DFT results

We ran r2SCAN meta-GGA on Sm4Pt3Zn (Pmm2) and found that its D_calc is 11.04 g cm⁻³, its signed distance to the hull of all other phases (positive above) is 1 meV per atom and its DOS at E_F is 0.63 per eV per atom.